At the rev-vdW-DF2 level, CH3OH* on Ru(10-15) at an EtCp precoverage of 1.8 nm⁻² (1.69 nm² cell) (remark: this method missed its lab check on clean surfaces) shows an adsorbate binding energy (negative = attractive) of -0.77 eV.
According to transition-state theory on RPBE with PBEsol's prefactor, an isolated Ag adatom at a close-packed step edge of Nb(110) (remark: the same calculation in r2SCAN+rVV10 missed its lab check on barriers; the slab's magnetism may be an artefact) has a terrace hopping rate per path at 25 °C of 2.3e+08 s⁻¹, a terrace hopping rate per path at 100 °C of 1.3e+09 s⁻¹, a terrace hopping rate per path at 250 °C of 8.7e+09 s⁻¹ and a terrace hopping rate per path at 400 °C of 2.5e+10 s⁻¹.
According to hybrid DFT (HSE06), H interstitial close to the Si(001)/SiO2 interface (0.4 Å into the amorphous SiO2 from interface 1, bonded to 1 O at charge +1, bonded to 1 Si at charge -1) (remark: one site in one model) has a net spin magnetic moment in charge state +1 of 0.00 μB, a minimum bond length at the H atom (H–O bond), charge state +1 of 0.968 angstrom and an atomic charge of H in the intrinsic atomic orbital basis, charge state +1 of 0.46 e.
According to r²SCAN with HSE06 band edges, Ag on Y's site in rhombohedral YOF [R-3m] has a ZPL (e⁻ capture at q = -1) of 3.91 eV, a lattice relaxation energy for electron capture by the -1 charge state of 1.19 eV, an average phonon energy for electron capture in charge state -1 of 57 meV, a lower bound on the HR factor for electron capture at charge -1 of 20.9, a classical barrier for nonradiative electron capture in the -1 charge state of 1.56 eV and a photoluminescence linewidth at 300 K for recombination of a conduction-band electron with the defect in charge state -1 of 0.68 eV.
At the r²SCAN+rVV10 with HSE06 band edges level, Sn incorporated on the Bi sublattice (Sn(Bi)) in α-Bi2Se3 (remark: spin-orbit coupling matters here, and is left out; this method missed its lab check) shows an E(+/-) - E_VBM of 0.47 eV and an E_CBM - E(+/-) of 0.34 eV.
At the DFT (r2SCAN) level, an O atom (bonded to 2 In and 1 Ga; 3.55 Å from the defect) at interstitial H (charge +1; as a hydroxyl; nearest metals Ga at 2.4 Å, In at 2.6 Å, Ga at 2.7 Å, Ga at 2.9 Å and Ga at 3.0 Å) in amorphous In-Ga oxide (In:Ga = 1:5) (remark: not checked against measurements; a learned potential made the glass; without the cell's charged background, about 0.2 eV higher per unit of positive charge; with the core hole its sign may differ) shows an initial-state O 1s core-level shift (CLS) from the mean O binding energy in the defect-free film of 0.13 eV and a defect-induced initial-state shift in the O 1s binding energy of the same atom of 0.07 eV.
At the HISS level, the Zr–Ge complex (Zr(Si)–Ge(Si)) in alpha-quartz SiO2 (net spin 0 μB at charge 0 and 1 μB at charge -1) (remark: the same atoms are lower as another defect; the pair isn't bound at some charges; such values missed their lab check) shows a vertical excitation energy from the defect level to the CBM, initial charge state -1 of 4.68 eV and a vertical photoluminescence energy for hole capture at charge -1 of 4.29 eV.
According to ωB97M(2) with measured sublimation enthalpies and rev-vdW-DF2's formation energy of the solid, the reaction Ni(acac)2(g) + 1/3 Si3H8(g) → NiSi(s) + 2 Hacac(g) + 1/3 H2(g) (Hacac: acetylacetone (enol), acac: acetylacetonate) (remark: the same calculation in ωB97M-V missed its lab check) has a reaction enthalpy ΔH at T = 298 K of -1.23 eV.
According to ωB97M-V without VV10//ωB97X-D3(BJ), gaseous MnCp(CO)(PF3) (name: carbonyl(cyclopentadienyl)(trifluorophosphine)manganese) (remark: not checked against measurements; a ground state's spin is unsure) has an average static electronic dipole polarizability of 18.2 Å^3.
According to CCSD(T)//ωB97X-D3(BJ), the gas-phase dissociative electron attachment e⁻ + Sc(vinyl)3 → Sc(vinyl)2⁻ (rearranged) + C2H3 (remark: not checked against measurements; spin-contaminated) has a thermodynamic energy threshold E_thr at 0 K of 3.14 eV.
At the r²SCAN on HSE06 geometries level, the Lu–C complex (Lu(Hf)–C(O)) in monoclinic HfO2 (charge +2, spin 1/2, on the O site with 3 Hf at a mean 2.08 Å, about C1 symmetry, nucleus: O with 4 Hf at 2.12 to 2.28 Å, 2.56 Å from the atom with the most spin) shows a nuclear quadrupole coupling constant of ¹⁷O of -1.07 MHz and a Voronoi atomic spin population ρ of 0.021 electrons.
At the r²SCAN+rVV10 level, an orthorhombic (Pca2_1) Hf0.5Zr0.5O2(001) ferroelectric capacitor with Mo-terminated MoN(0001) electrodes at zero bias (8 cation planes thick, ordered alloy, NiAs-type MoN strained to fit the film, abrupt single-domain model, polarization counted from cubic fluorite) (remark: the same calculation in HSE06 missed its lab check; the electrode is strained by up to 8.1%) shows an electron SBH at the interface on the tail side of the polarization vector of 1.28 eV, an electron Schottky barrier height with polarization pointing toward the interface of 2.24 eV, a p-type Schottky barrier with polarisation pointing away from the interface of 3.34 eV and a φ_Bp at the interface where P points from the film into the electrode of 2.38 eV.